compound & symmetry & functional & result \\
\hline
EuNpO4 & R-3m & r2SCAN+U & states at the Fermi level 0.21 per eV per atom \\
Ba4Zn3Bi8 & P-4m2 & r2SCAN+rVV10 & resistivity times mean free path along worst axis 421 ×10⁻¹⁶ Ω m² \\
Li2PaSe3 & Immm & r2SCAN+rVV10 & electron density of states mass 5.1 m_e; effective density of conduction states at 300 K 2.9e+20 per cm³; distance to the next conduction band of its spin 0.10 eV; hole density of states mass 28 m_e; effective density of valence states at 300 K 3.6e+21 per cm³; distance to the next valence band of its spin 1.51 eV \\
AlV3O6 & C2 & r2SCAN+U & formation energy -2.66 eV per atom \\
FeRhIr & P3m1 & r2SCAN + SOC & magnetic anisotropy constant 11.3 MJ/m³; magnetic anisotropy energy 2.9 meV per magnetic atom \\
C12H12CdCl2N4 & P-1 & r2SCAN + SOC & valence spin splitting 0.00 meV; valence spin splitting coefficient α 0.00 eV Å; conduction spin splitting 0.00 meV; conduction spin splitting coefficient α 0.00 eV Å \\
MgRuF6 & R-3 & DFT (r2SCAN) & magnetic moment 0.00 μB per atom \\
Sr3In4Sn4 & Immm & DFT (r2SCAN) & interband ε2 (3 eV) 16; interband ε2 (5 eV) 3.7 \\